{"formula": "L12 Cu3Au", "sg": "Pm-3m", "case": "(111) slab, 12.9 Å slab", "xc": "DFT-r2SCAN", "electronic DOS in a window of about ±0.2 eV centered on the Fermi energy [states/eV per atom]": 0.255}